DFT results

crystal & symmetry & case & theory & remark & result \\
\hline
RhZn2Al6 & P-62m & - & DFT-HSE06 & doubtful & electronic density of states near the Fermi level (within about 0.2 eV) 0.285 states/eV per atom \\
NaRa2O6Br & Fm-3m & -1.5% biaxial strain in the (001) plane & DFT-PBEsol & - & mean atomic volume 14.1 Å^3/atom \\
InGa3P3Sb & P3m1 & at 1 GPa & PET-OMat-S (machine-learned potential) & without LO-TO splitting & highest phonon wavenumber at q = 0 (without LO–TO splitting) 356 cm⁻¹ \\
BiZnCu & F-43m, #216 & - & DFT-PBEsol & - & theoretical VBM–CBM gap 0.00 eV \\
BaFI & P-6m2, #187 & - & PET-OMAD-S (machine-learned potential) & - & average κ_L at 300 K 1.679 W m⁻¹ K⁻¹; κ_L perpendicular to c at 300 K 1.826 W m⁻¹ K⁻¹; κ_L,c(300 K) 1.385 W m⁻¹ K⁻¹; directionally averaged lattice thermal conductivity at 300 K without isotope scattering 1.681 W m⁻¹ K⁻¹ \\
In2C3N6 & C2/m, #12 & [100] axis strained uniaxially by +3% & DFT-HSE06 & - & theoretical direct band gap 2.785 eV \\
Zr6InGa & Pm-3 & - & rSCAN & - & electronic density of states near the Fermi level (within about 0.2 eV) 1.066 states/eV per atom \\
Zn6CdTe7 & R3m, #160 & - & DFT-PBEsol & - & harmonic average of the effective mass of holes over crystal directions 0.263 m₀ \\
Cu2PdFe & P4mm, #99 & [100] axis strained uniaxially by -1% & DFT-PBEsol & - & electronic density of states near the Fermi level (within about 0.2 eV) 0.600 states/eV per atom; average electron speed at the Fermi level 4.364 10⁵ m/s; spin polarisation in the vicinity of the Fermi level -42.60 %; maximum spin magnetic moment on a single atom 2.739 μ_B; energy difference ΔE with respect to the unstrained lattice 0.654 meV/atom; uniaxial stress (tension positive) -1.829 GPa \\
SnScSbTe4 & R3m, #160 & [0001] axis strained uniaxially by -1% & HSEsol & - & theoretical direct band gap 0.655 eV \\
LaLiSTe & R-3m & +0.75% biaxial strain in the (10-10) plane & DFT-HSE06 & - & theoretical direct band gap 3.293 eV; energy difference ΔE with respect to the unstrained lattice 0.648 meV/atom; average in-plane stress (tensile positive) 0.496 GPa \\
AgPt2Sc & I4/mmm, #139 & constrained to the ScPt2Zn lattice & DFT-r2SCAN & - & basal-plane ρ_e-ph at 300 K 8.039 μΩ·cm; ρ_c (phonon-limited, 300 K) 5.577 μΩ·cm; electron-phonon coupling parameter 0.151; electron mean free path at 300 K 22.79 nm \\
CaBa2Na3P2Sb & Amm2, #38 & - & DFT-HSE06 & - & theoretical direct band gap 1.587 eV \\
MoV3Si2 & Cmmm, #65 & - & PET-OMAD-S (machine-learned potential) & without LO-TO splitting & highest phonon wavenumber at q = 0 (without LO–TO splitting) 393 cm⁻¹ \\
Sc2AlGaN4 & C2/m & - & HISS & - & wavenumber of the lowest-lying optical phonon at the Brillouin zone centre (negative if imaginary) 154.2 cm⁻¹ \\
Mo3VZr2N6 & P312, #149 & - & PET-OMat-S (machine-learned potential) & without LO-TO splitting & highest phonon wavenumber at q = 0 (without LO–TO splitting) 650 cm⁻¹ \\